First-principles data

According to r2SCAN on r2SCAN+rVV10 geometries, a C atom (bonded to H, N and 2 C; one of 2 alike) of intact adsorbed SiH3(NiPr2) on amorphous HfO$_2$ with 6.7 OH groups/nm² (0.84 nm⁻² coverage) (remark: one small patch, and a learned potential made the glass) has an atoms-in-molecules (AIM) charge on C in the ground state of 0.40 e, a Bader charge on C in the core-hole state, including the charge of the hole of -0.71 e, an increase in the adsorbate's Bader electron population with the core hole (an overestimate of the charge transfer) of 0.10 and a max–min spread in initial-state C 1s chemical shifts among like atoms of 0.05 eV.
At the r2SCAN on r2SCAN+rVV10 geometries level, a C atom (bonded to H, O and 2 C) of intact adsorbed AlMe2(OiPr) on Mo(110)-(2×1)-O (θ = 1/2, 3-fold hollow sites) (0.89 nm⁻² coverage) (remark: at best metastable, as a reacted form is lower) shows an atoms-in-molecules (AIM) charge on C in the ground state of 0.38 e, a Bader charge on C in the core-hole state, including the charge of the hole of -0.65 e and an increase in the adsorbate's Bader electron population with the core hole (an overestimate of the charge transfer) of 0.36.
At the r2SCAN on r2SCAN+rVV10 geometries level, a C atom (in CH3Cl2Si; bonded to 3 H and Si) of reacted SiMeCl3 (split into CH3Cl2Si (on O) and Cl (with no bond to the surface)) on amorphous Al$_2$O$_3$ with 7.2 OH groups/nm² (0.90 nm⁻² coverage) (remark: one small patch, and a learned potential made the glass; the surface is metastable, as it has a lower form; other products may be lower) shows an atoms-in-molecules (AIM) charge on C in the ground state of -0.82 e, a Bader charge on C in the core-hole state, including the charge of the hole of -1.42 e and an increase in the adsorbate's Bader electron population with the core hole (an overestimate of the charge transfer) of 0.09.
At the r2SCAN on r2SCAN+rVV10 geometries level, a C atom (in C2H5O2; bonded to 3 H and C) of reacted acetic acid (turned into C2H5O2 (with H from the slab, on Si)) on Si(111) surface with each outermost Si atom capped by one H atom (0.87 nm⁻² coverage) (remark: other products may be lower) shows an atoms-in-molecules (AIM) charge on C in the ground state of 0.02 e, a Bader charge on C in the core-hole state, including the charge of the hole of -1.10 e and an increase in the adsorbate's Bader electron population with the core hole (an overestimate of the charge transfer) of 0.11.
According to r2SCAN on r2SCAN+rVV10 geometries, a C atom (bonded to 3 H and C) of intact adsorbed EtCOOH on clean NiAl(110) (1.08 nm⁻² coverage) has an atoms-in-molecules (AIM) charge on C in the ground state of -0.02 e.
At the r²SCAN level, C$_{Si}$-V$_{N}$ in β-trisilicon tetranitride (charge -1, on the N site with 3 Si at 1.73 to 1.74 Å, atom: C with 3 N at 1.55 to 1.56 Å, part of the defect) (remark: the vacancy's electrons may be shared out unevenly) shows a QTAIM atomic charge of C in the ground state of 0.56 e.
At the r2SCAN on r2SCAN+rVV10 geometries level, a C atom (in C2H5Ga; bonded to 3 H and C) of reacted GaEt3 (split into C2H5Ga (on Ru) and 2 × C2H5 (on Ru)) on bare Ru(0001) slab (0.99 nm⁻² coverage) (remark: other products may be lower; the hole is probably overscreened in this small cell; a charge-transfer final state, so the main line may lie higher) shows a Bader charge on C in the core-hole state, including the charge of the hole of -1.09 e and an increase in the adsorbate's Bader electron population with the core hole (an overestimate of the charge transfer) of 0.71.
At the r2SCAN on r2SCAN+rVV10 geometries level, a C atom (in C12H29HfN3; bonded to 2 H, N and C; one of 5 alike) of the adsorbed product of the step O-Hf(NEt2)3* + H → O-Hf(NEt2)2(NEtCHMe)* + H2 (earlier: Hf(NEt2)4 binds at O-H and loses NEt2 as HNEt2) on α-cristobalite SiO$_2$ (101) with silanol number α$_{OH}$ = 4.9 nm⁻² (single silanols) (0.61 nm⁻² coverage) (remark: the product may have lower forms) shows an atoms-in-molecules (AIM) charge on C in the ground state of 0.38 e, a Bader charge on C in the core-hole state, including the charge of the hole of -0.73 e, an increase in the adsorbate's Bader electron population with the core hole (an overestimate of the charge transfer) of 0.10 and a max–min spread in initial-state C 1s chemical shifts among like atoms of 0.18 eV.
According to r²SCAN, P$_{C}$-O$_{i}$ in 4H-carborundum (polytype 4H, defect charge -1, C position with 4-fold Si coordination at 1.89 Å) has an avg. Bader charge (3 C sites, 3.7 Å from defect center) of -2.67 e, a QTAIM charge of a single Si atom 4.3 Å away from the defect centre of 2.71 e, a QTAIM charge of a single C atom 4.7 Å away from the defect centre of -2.72 e and a QTAIM charge of a single Si atom 5.3 Å away from the defect centre of 2.76 e.
At the r2SCAN on r2SCAN+rVV10 geometries level, a C atom (in C5HF6O2; bonded to O and 2 C; one of 2 alike) of reacted hexafluoroacetylacetone (enol) (split into C5HF6O2 (on Ga) and H (on O)) on amorphous InGaZnO$_4$ with 6.9 OH groups/nm² (0.86 nm⁻² coverage) (remark: one small patch, and a learned potential made the glass; the surface is metastable, as it has a lower form; other products may be lower) shows an atoms-in-molecules (AIM) charge on C in the ground state of 0.73 e and a max–min spread in initial-state C 1s chemical shifts among like atoms of 0.11 eV.
At the r2SCAN on r2SCAN+rVV10 geometries level, a C atom (bonded to 3 F and C; one of 2 alike) of intact adsorbed hexafluoroacetylacetone (enol) on (111) surface of TiN with a full oxygen overlayer where the next nitrogen layer would lie and hydrogen on every third oxygen atom (1.08 nm⁻² coverage) (remark: an idealized termination; a bond of the surface opens) shows an atoms-in-molecules (AIM) charge on C in the ground state of 1.76 e, a Bader charge on C in the core-hole state, including the charge of the hole of 0.77 e, an increase in the adsorbate's Bader electron population with the core hole (an overestimate of the charge transfer) of 0.53 and a max–min spread in initial-state C 1s chemical shifts among like atoms of 0.23 eV.
At the r2SCAN on r2SCAN+rVV10 geometries level, a C atom (in C5H5; bonded to H and 2 C, and to Ir of the surface; C-C 1.43 to 1.49 Å, C-surface Ir 2.18 Å; one of 4 alike) of the adsorbed product of the step RuCp2 → Ru(C5H5)* + C5H5* on bare Ir(111) slab (0.98 nm⁻² coverage) (remark: the product may have lower forms) shows an atoms-in-molecules (AIM) charge on C in the ground state of -0.09 e, a Bader charge on C in the core-hole state, including the charge of the hole of -1.15 e and an increase in the adsorbate's Bader electron population with the core hole (an overestimate of the charge transfer) of 0.89.
According to r2SCAN on r2SCAN+rVV10 geometries, a C atom (bonded to 2 F and C; one of 2 alike) of gaseous tetrafluoroethylene (C2F4) (one molecule in free space) has an atoms-in-molecules (AIM) charge on C in the ground state of 1.11 e and a Bader charge on C in the core-hole state, including the charge of the hole of 0.26 e.
At the r2SCAN on r2SCAN+rVV10 geometries level, a C atom (bonded to 2 F and C, and to Si of the surface) of intact adsorbed hexafluorobutadiene on clean (001)-oriented C54 TiSi$_2$ surface (0.64 nm⁻² coverage) (remark: the thin slab distorts; the surface is metastable, as it has a lower form; at best metastable, as a reacted form is lower) shows an atoms-in-molecules (AIM) charge on C in the ground state of 0.53 e, a Bader charge on C in the core-hole state, including the charge of the hole of -0.12 e and an increase in the adsorbate's Bader electron population with the core hole (an overestimate of the charge transfer) of 0.86.
At the r2SCAN on r2SCAN+rVV10 geometries level, a C atom (bonded to 3 H and N; one of 9 alike) of intact adsorbed Ta(NMe2)5 on bare Rh(111) slab (1.01 nm⁻² coverage) (remark: at best metastable, as a reacted form is lower) shows an atoms-in-molecules (AIM) charge on C in the ground state of 0.35 e and a max–min spread in initial-state C 1s chemical shifts among like atoms of 0.29 eV.
At the r²SCAN level, C$_{S}$-C$_{S}$ in tungstenite (tungsten disulphide) (space group P6$_3$/mmc) (2H polytype, at the measured lattice, charge -2, atom: C with 1 C at 1.74 Å and 3 W at 2.03 Å, part of the defect) shows a QTAIM atomic charge of C in the ground state of -0.94 e.
According to r2SCAN on r2SCAN+rVV10 geometries, a C atom (in CHO2; bonded to H and 2 O) of reacted HCOOH (split into CHO2 (on Zr) and H (on O)) on bare m-ZrO$_2$($\bar{1}$11) surface (0.75 nm⁻² coverage) (remark: other products may be lower) has an atoms-in-molecules (AIM) charge on C in the ground state of 1.67 e.
According to r2SCAN on r2SCAN+rVV10 geometries, a C atom (in C2H6N; bonded to 3 H and N; one of 2 alike) of reacted Sn(NMe2)4 (split into C6H18N3Sn (on Ge) and C2H6N (on Si)) on H-terminated Si$_{0.5}$Ge$_{0.5}$(100)-(2×1) (one H per dimer atom) (0.82 nm⁻² coverage) (remark: one random arrangement of the alloy; other products may be lower) has an atoms-in-molecules (AIM) charge on C in the ground state of 0.39 e, a Bader charge on C in the core-hole state, including the charge of the hole of -0.75 e, an increase in the adsorbate's Bader electron population with the core hole (an overestimate of the charge transfer) of 0.17 and a max–min spread in initial-state C 1s chemical shifts among like atoms of 0.08 eV.
According to r2SCAN on r2SCAN+rVV10 geometries, a C atom (bonded to O and 2 C) of gaseous acetone (one molecule in free space) has an atoms-in-molecules (AIM) charge on C in the ground state of 1.03 e and a Bader charge on C in the core-hole state, including the charge of the hole of -0.01 e.